Simulation summary

At the GGA-PBE level, WIrLi$_{2}$O$_{6}$ in R$\bar{3}$, no. 148 shows a formation energy of -1.71 eV atom⁻¹. At the r2SCAN+D3(BJ) level, ordered Hf$_{0.5}$Zr$_{0.5}$TaTe$_{4}$ in P2/m, no. 10 (+2.4% uniaxial strain along [010]) shows a longest Hf bond length in the first coordination shell of 2.866 angstrom and an average transverse strain of -0.526 %.